Calculated properties

ZrSSe [P6̄m2]; r2SCAN+rVV10 (remark: doubtful); electronic density of states near the Fermi level (within about 0.2 eV) 0.134 states/eV per atom
carbon dioxide [P6₂22]; GW (G0W0@PBE); theoretical bandgap 9.33 eV
CuPbF₆ [P1̄]; DFT-PBEsol; lattice constant a 5.366 Å; lattice parameter b 5.373 Å; lattice parameter c 5.608 Å; crystallographic density D_x 5.415 g/cm^3; average nearest-neighbour interatomic distance 1.973 Å; minimum distance from F to its nearest neighbors 1.940 Å
ordered In₀.₇₅Ga₀.₂₅S [P3m1]; PET-OMat-S+D3(BJ) (machine-learned potential); isotropic shear modulus μ (Hill approximation) 15.68 GPa; Hill Young's modulus E_H 40.06 GPa; elastic tensor component C11 77.24 GPa; elastic tensor component C12 26.54 GPa; elastic tensor component C13 13.35 GPa; elastic tensor component C33 34.76 GPa
sulvanite-type Cu3TaS4 [P-43m]; DFT-PBE; hole effective mass (harmonic mean over directions) 0.846 mₑ
Sr₂HfTiO₆ [Fm3̄m], -1% isotropic strain within the (001) plane; DFT-PBEsol; V/N 12.6 A^3/atom
NbHfSi₂ [Pmmn]; PET-OMAD-S (machine-learned potential); E_form -0.51 eV per atom
VMoP2 [P3m1]; DFT (LDA); V/N 13.4 A^3/atom
Ta₂F [C2/m]; DFT-PBEsol (remark: doubtful: it relaxed to a cell whose proportions differ from the given one's by over 8%); E_form -0.81 eV per atom
rutile (titanium dioxide); DFT-PBE; theoretical bandgap 1.89 eV [lab value: band gap = 3.05 eV (rutile, 298 K)]
RbIF₂ [R3̄m], lattice fixed to that of CsIF₂; DFT-PBEsol; average nearest-neighbour interatomic distance 2.329 Å; average Rb-site bond length (2 nearest neighbors) 2.980 Å
V₃Mn₃Ga₂N₂ [P4̄m2]; MACE-MPA-0 (machine-learned potential); isotropic shear modulus μ (Hill approximation) 73.85 GPa; Hill Young's modulus E_H 189.5 GPa; elastic tensor component C11 255.7 GPa; elastic tensor component C12 83.12 GPa; elastic tensor component C13 96.20 GPa; elastic tensor component C33 246.0 GPa